First-principles data

At the PBEsol ΔSCF on r2SCAN+rVV10 geometries level, an N atom (bonded to H, and to 2 Al and Ni of the surface) of intact adsorbed NH on pristine NiAl(110) (adsorbed at a surface density of 1.08 × 10¹⁴ per cm²) (remark: its lab check passed, but had no case like this) shows a core-level N 1s binding energy (from the Fermi level, calibrated to one measured line) of 396.99 eV.